We ran HSE06+SOC on electron carriers in monoclinic ordered CuIn0.5Al0.5SeS in C2 and found that its Seebeck coefficient (1e+18 cm⁻³ doping, 900 K) is -423 uV/K, its Seebeck coefficient (1e+19 cm⁻³ doping, 900 K) is -232 uV/K and its Seebeck coefficient (1e+20 cm⁻³ doping, 900 K) is -88 uV/K.
When electron carriers in cubic CuNbF6 in Fm-3m is calculated with HSE06+SOC (remark: The electrons are so heavy that they may hop rather than move in bands, which the calculation assumes), the Seebeck coefficient (1e+18 cm⁻³ doping, 900 K) is -849 uV/K, the Seebeck coefficient (1e+19 cm⁻³ doping, 900 K) is -693 uV/K, the Seebeck coefficient (1e+20 cm⁻³ doping, 900 K) is -495 uV/K and the Seebeck coefficient (1e+21 cm⁻³ doping, 900 K) is -295 uV/K.
When holes in Sr2LaSbO6 in P21/c is calculated with HSE06+SOC, the Seebeck coefficient (1e+18 cm⁻³ doping, 900 K) is 839 uV/K, the Seebeck coefficient (1e+19 cm⁻³ doping, 900 K) is 640 uV/K, the Seebeck coefficient (1e+20 cm⁻³ doping, 900 K) is 442 uV/K and the Seebeck coefficient (1e+21 cm⁻³ doping, 900 K) is 247 uV/K.
We ran r²SCAN+SOC on electron carriers in tetragonal ordered Ga0.5Al0.5P in P-4m2 and found that its Seebeck coefficient (1e+18 cm⁻³ doping, 900 K) is -675 uV/K, its Seebeck coefficient (1e+19 cm⁻³ doping, 900 K) is -477 uV/K, its Seebeck coefficient (1e+20 cm⁻³ doping, 900 K) is -283 uV/K and its Seebeck coefficient (1e+21 cm⁻³ doping, 900 K) is -121 uV/K.
We ran r²SCAN+SOC on free holes in tetragonal Mg3AsN in P4/mbm and found that its Seebeck coefficient (1e+18 cm⁻³ doping, 900 K) is 646 uV/K, its Seebeck coefficient (1e+19 cm⁻³ doping, 900 K) is 449 uV/K, its Seebeck coefficient (1e+20 cm⁻³ doping, 900 K) is 263 uV/K and its Seebeck coefficient (1e+21 cm⁻³ doping, 900 K) is 132 uV/K.
We ran HSE06+SOC on electrons in LiNbO3-type PbZnO3 in R3c and found that its Seebeck coefficient (1e+18 cm⁻³ doping, 900 K) is -430 uV/K, its Seebeck coefficient (1e+19 cm⁻³ doping, 900 K) is -240 uV/K and its Seebeck coefficient (1e+20 cm⁻³ doping, 900 K) is -88 uV/K.
We ran HSE06+SOC on free holes in D022 tantalum trialuminide and found that its Seebeck coefficient (1e+18 cm⁻³ doping, 900 K) is 0 uV/K, its Seebeck coefficient (1e+19 cm⁻³ doping, 900 K) is 0 uV/K, its Seebeck coefficient (1e+20 cm⁻³ doping, 900 K) is 5 uV/K and its Seebeck coefficient (1e+21 cm⁻³ doping, 900 K) is 48 uV/K.
We ran HSE06+SOC on free holes in bridgmanite (magnesium metasilicate) in Pnma and found that its Seebeck coefficient (1e+18 cm⁻³ doping, 900 K) is 881 uV/K, its Seebeck coefficient (1e+19 cm⁻³ doping, 900 K) is 683 uV/K, its Seebeck coefficient (1e+20 cm⁻³ doping, 900 K) is 485 uV/K and its Seebeck coefficient (1e+21 cm⁻³ doping, 900 K) is 289 uV/K.
When electrons in Ca4TiN4 in P-1 is calculated with r²SCAN+SOC, the Seebeck coefficient (1e+18 cm⁻³ doping, 900 K) is -585 uV/K, the Seebeck coefficient (1e+19 cm⁻³ doping, 900 K) is -388 uV/K, the Seebeck coefficient (1e+20 cm⁻³ doping, 900 K) is -205 uV/K and the Seebeck coefficient (1e+21 cm⁻³ doping, 900 K) is -93 uV/K.
When free holes in tetragonal Hf2ZrNi4Bi4 in I-42m is calculated with r²SCAN+SOC (remark: The undoped crystal's own electrons and holes change the coefficient by 10 μV/K or more up to 10¹⁸ per cm³ at 600 K and up to 10²⁰ at 900 K, and the second set's often at heavier doping and lower temperature too. Those values, of which some even have their sign reversed, hang on the gap, and on giving electrons and holes the same relaxation time. HSE06 gives these bands a gap of 0.63 eV), the Seebeck coefficient (1e+18 cm⁻³ doping, 900 K) is -95 uV/K, the Seebeck coefficient (1e+19 cm⁻³ doping, 900 K) is 153 uV/K, the Seebeck coefficient (1e+20 cm⁻³ doping, 900 K) is 329 uV/K and the Seebeck coefficient (1e+21 cm⁻³ doping, 900 K) is 157 uV/K.
We ran HSE06+SOC on electron carriers in hexagonal ordered W0.5Mo0.5S2 in P-6m2 and found that its Seebeck coefficient (1e+18 cm⁻³ doping, 900 K) is -704 uV/K, its Seebeck coefficient (1e+19 cm⁻³ doping, 900 K) is -507 uV/K, its Seebeck coefficient (1e+20 cm⁻³ doping, 900 K) is -314 uV/K and its Seebeck coefficient (1e+21 cm⁻³ doping, 900 K) is -147 uV/K.
When electron carriers in monoclinic WO2(TeO3) in Cc is calculated with r²SCAN+SOC, the Seebeck coefficient (1e+18 cm⁻³ doping, 900 K) is -805 uV/K, the Seebeck coefficient (1e+19 cm⁻³ doping, 900 K) is -607 uV/K, the Seebeck coefficient (1e+20 cm⁻³ doping, 900 K) is -408 uV/K and the Seebeck coefficient (1e+21 cm⁻³ doping, 900 K) is -208 uV/K.